{"compound": "Cl-terminated Si0.5Ge0.5(100)-(2×1) with one Cl per dimer atom", "system": "etch step (*Ge)(*Si)(*SiCl)GeCl + Cl2(g) → (*Si)(*SiCl)GeCl2 + *GeCl (Cl2 breaking the Ge-Ge back bond), at the Ge that starts bonded to Cl at 2.16, Si at 2.40, Si at 2.47 and Ge at 2.44 Å, whose 2.44 Å bond breaks, 1.22 nm² cell", "method": "r²SCAN+rVV10", "remark": "its k-points omit Γ, so the gap may be too wide; one random arrangement of the alloy", "highest occupied level of the slab relative to the vacuum level before reaction [eV]": -6.30, "slab LUMO energy vs. vacuum before the reaction step [eV]": -4.82}